Computed values

With HSE06+D3(BJ), we obtain for the H-decorated O dangling bond at an Hf–O–Hf site near the interface of monolayer WSe₂ capped with amorphous HfO₂ (1.2 Å deep in a-HfO₂, measured from interface 2) (remark: one site in one model; shallow levels aren't counted; a lower structure may be missing) a stable charge across the gap of monolayer WSe2 of 0.00 e.